DFT results

crystal & system & method & remark & isotropic hyperfine coupling constant of ¹⁷⁷Hf [MHz] & axial part (A∥ − A$_{iso}$)/2 of the ¹⁷⁷Hf hyperfine tensor [MHz] \\
\hline
monoclinic hafnium dioxide & V$_{\mathrm{O}}$–S$_{\mathrm{O}}$, charge +1, spin 1/2, on the O site with 3 Hf at a mean 2.08 Å and the O site with 3 Hf at a mean 2.08 Å, about C1 symmetry, nucleus: Hf with 6 O at 2.03 to 2.24 Å and 1 S at 3.24 Å, 3.43 Å from the atom with the most spin & r²SCAN on HSE06 geometries & hardly checked against measurements for such a metal; the orbital term is left out, and may be large; the isotropic part lacks core polarization & 127 & 8.90 \\